Calculated properties

ordered HgS0.75Te0.25 in Amm2, in the Cd4S3Te lattice by Stillinger-Weber (force field) (remark: without LO-TO splitting) => highest zone-center phonon frequency 340 cm⁻¹
TaNbCuAl3 in R3m by PET-MAD-S 1.6 (machine-learned potential) (remark: without LO-TO splitting) => highest zone-center phonon frequency 543 cm⁻¹